With rev-vdW-DF2, we obtain for the reaction 3 AlH3(N(CH3)3)(g) + 1/2 [Cu(Me-amd)]2(g) → CuAl2(s) + AlH2(Me-amd)(g) + 3 N(CH3)3(g) + 7/2 H2(g) (Me-amd: N,N'-dimethylacetamidinate) (remark: this method missed its lab check, putting depositions too far uphill) a ΔG at 200 °C with each gas at 1 bar of -4.24 eV, a ΔG at 300 °C with each gas at 1 bar of -4.75 eV and a ΔG at 400 °C with each gas at 1 bar of -5.27 eV.
Calculations on the reaction 1/2 [RhCl(CO)2]2(g) + 1/6 B2H6(g) → Rh(s) + 1/3 BCl3(g) + 2 CO(g) + 1/2 H2(g) with optB88-vdW//rev-vdW-DF2 (remark: this method missed its lab check, putting depositions too far uphill) yield a ΔG at 200 °C with each gas at 1 bar of -0.37 eV.
Calculations on the reaction Mo(PF3)6(g) + 2 SiCl4(g) + 4 H2(g) → MoSi2(s) + 6 PF3(g) + 8 HCl(g) with rev-vdW-DF2 (remark: this method missed its lab check, putting depositions too far uphill) yield a ΔG at 200 °C with each gas at 1 bar of 1.57 eV, a ΔG at 300 °C with each gas at 1 bar of 0.40 eV and a ΔG at 400 °C with each gas at 1 bar of -0.74 eV.
Calculations on the reaction 1/2 [RuF5]2(g) + 5/2 N2H4(g) → Ru(s) + 5/2 NHNH(g) + 5 HF(g) with rev-vdW-DF2 (remark: this method missed its lab check, putting depositions too far uphill) yield a ΔG at 200 °C with each gas at 1 bar of -3.58 eV, a ΔG at 300 °C with each gas at 1 bar of -4.21 eV and a ΔG at 400 °C with each gas at 1 bar of -4.85 eV.